Simulation summary

crystal	symmetry	functional	remark	result
Cd4SSe2Te	Amm2	vdW-DF-cx	-	computed Eg 0.21 eV
F₂GaH₄La	No. 139	vdW-DF	doubtful	conduction-band effective mass 0.93 m_0